Calculated properties

OH-terminated amorphous SiO2 (4.1 OH nm⁻²), reaction O-H* + SiH2(NEt2)2 → O-SiH2(NEt2)* + HNEt2 (SiH2(NEt2)2 = bis(diethylamino)silane) at a full inhibitor layer of (dimethylamino)trimethylsilane (bound by SiMe3(NMe2) + H* → SiC3H9* + C2H7N; 2.8 per nm²), less one molecule per cell,, A = 1.45 nm², P = 10 Pa by transition-state theory on ωB97M-V//r2SCAN+rVV10 (remark: not checked against measurements; one patch of a glass that a learned potential made; the slab has a lower form; with estimated vibrations) → Arrhenius activation energy of the reaction from the adsorbed state at 250 °C 0.59 eV, log10(k/s⁻¹) from the adsorbed state at 250 °C 5.5, log10 of the backward rate constant (s⁻¹) at 250 °C 1.7, log10 of the reactive uptake coefficient at 250 °C -6.6
amorphous Si3N4 with 4.3×10¹⁴ cm⁻² NH2 and 4.3×10¹⁴ cm⁻² NH, reaction N-H* + Ru(EtCp)2 → N-Ru(EtCp)* + EtCpH (Ru(EtCp)2 = bis(ethylcyclopentadienyl)ruthenium) at a full inhibitor layer of methanesulfonic acid (bound by MeSO3H + NH2* → CH3SO3* + NH3; 3.4 per nm²), less one molecule per cell,, A = 1.16 nm², P = 10 Pa by transition-state theory on rev-vdW-DF2//r2SCAN+rVV10 (remark: not checked against measurements; a spectator ligand has slipped on or left its metal; an unconfirmed saddle; its edge-sharing tetrahedra may be unusually reactive; one patch of a glass that a learned potential made; the slab has a lower form; with estimated vibrations) → Arrhenius activation energy of the reaction from the adsorbed state at 250 °C 3.20 eV, log10(k/s⁻¹) from the adsorbed state at 250 °C -17.9, log10 of the backward rate constant (s⁻¹) at 250 °C 1.8, log10 of the reactive uptake coefficient at 250 °C -29.7
Ru (0001), bare, reaction RuCpEt(CO)2 → Ru(C5H5)Et(CO)* + CO* (RuCpEt(CO)2 = dicarbonyl(cyclopentadienyl)(ethyl)ruthenium) at a full inhibitor layer of (dimethylamino)trimethylsilane (bound by SiMe3(NMe2) → SiC5H14N* + ½ H2; 1.9 per nm²), less one molecule per cell,, A = 1.57 nm², P = 10 Pa by transition-state theory on rev-vdW-DF2//r2SCAN+rVV10 (remark: not checked against measurements; with estimated vibrations) → Arrhenius activation energy of the reaction from the adsorbed state at 250 °C 0.59 eV, log10(k/s⁻¹) from the adsorbed state at 250 °C 7.4, log10 of the backward rate constant (s⁻¹) at 250 °C 6.8, log10(r_fwd / s⁻¹) per site at 250 °C, reverse reaction neglected 4.2
W (110), bare, reaction HfCl4 → HfCl3* + Cl* at a full inhibitor layer of acetylacetone (enol) (bound by Hacac → C5H7O2* + ½ H2; 2.7 per nm²), A = 1.48 nm², P = 10 Pa by transition-state theory on optB88-vdW//r2SCAN+rVV10 (remark: not checked against measurements; from a constrained structure, not a true saddle; the top may be a constrained point on the way into the layer; with estimated vibrations) → Arrhenius activation energy of the reaction from the adsorbed state at 250 °C 0.73 eV, log10(k/s⁻¹) from the adsorbed state at 250 °C 4.7, log10 of the backward rate constant (s⁻¹) at 250 °C 8.9, log10(r_fwd / s⁻¹) per site at 250 °C, reverse reaction neglected -4.1
a-Al2O3 (F coverage: 7.2 nm⁻²), reaction F* + SiMe3(NMe2) → NMe2* + SiMe3F (SiMe3(NMe2) = (dimethylamino)trimethylsilane), A = 1.11 nm², P = 10 Pa by transition-state theory on r2SCAN+rVV10 (remark: this method missed its lab check on sticking probabilities; one patch of a glass that a learned potential made; other bonds change too; the slab has a lower form) → Arrhenius activation energy of the reaction from the adsorbed state at 250 °C 1.86 eV, log₁₀ of the Arrhenius prefactor for the surface reaction starting from the adsorbed state, in s⁻¹, at 250 °C 13.3, log10(k/s⁻¹) from the adsorbed state at 250 °C -4.6, log10 of the backward rate constant (s⁻¹) at 250 °C 7.4, log10 of the reactive uptake coefficient at 250 °C -7.7